Computed values

MnCuCdAl [P4mm] / r2SCAN meta-GGA (remark: doubtful: it includes the strain energy of another functional's geometry) / formation energy from the elements -0.09 eV atom⁻¹
ordered Sr0.5Ca0.5 [Pmmn], (2,2) superlattice / revPBE+D3(BJ) / D(E) averaged from about 0.4 eV below to about 0.4 eV above E_F 1.165 states/eV per atom
Al2SeS, sheet / HSEsol / theoretical energy gap 2.77 eV
Ni-Pd compound NiPd [P-3m1], (2,2) superlattice / DFT (PBE) / D(E) averaged from about 0.4 eV below to about 0.4 eV above E_F 1.628 states/eV per atom / spin polarization P close to the Fermi level -60.37 % / largest local magnetic moment (spin contribution) 0.808 Bohr magnetons
Ni2PdCoGe2Si2 [Pmm2], (1,1) superlattice / r2SCAN meta-GGA / cell volume per atom 12.8 Å³ per atom
Li2CuAgF4 (lithium copper silver fluoride) [P-3m1], (2,2) superlattice / DFT (PBEsol) / mass per unit volume 5.412 g/cc / mean nearest-neighbor separation 2.083 Å / lattice constant a 2.883 Å / c-axis length 22.27 Å / mean interatomic distance between silver and its 6 nearest neighbouring atoms 2.471 Å / mean interatomic distance between copper and its 6 nearest neighbouring atoms 2.253 Å
ordered In0.5Ga0.5Se, two-dimensional (2D) nanosheet, 2L, θ = 180°, Se-over-hollow registry / PBE+D3(BJ) / lattice constant a 3.894 Å / mean nearest-neighbor separation 2.572 Å / separation of the outermost nuclei along the surface normal 13.23 Å / spacing d between monolayer centers in the bilayer 8.107 Å
Al2Ga2P3As [Amm2], 1 + 1 superlattice / mBJ / directionally averaged hole effective mass (harmonic mean) 0.318 m_0